{"formula": "a-InGaZnO4 cooled at a rate of 270 × 10¹² K/s", "case": "Zn atom (neighbours O at 1.87, 2.10, 2.21 and 2.30 Å; H at 1.67 Å; nearest metal Zn at 2.62 Å; 1.67 Å from the defect) at interstitial H (charge -1; as H on metal; nearest metals Zn at 1.7 Å, Zn at 1.7 Å, Zn at 2.4 Å, Zn at 2.5 Å and Zn at 3.0 Å)", "xc": "r²SCAN", "remark": "not checked against measurements; a learned potential made the glass; usually not the lowest form at this charge; without the cell's charged background, about 0.2 eV higher per unit of positive charge; with the core hole its sign may differ", "initial-state chemical shift of the Zn 1s binding energy from its mean in the defect-free film [eV]": 0.20, "Zn 1s BE shift (initial state only, same atom, defective minus pristine) [eV]": -0.02}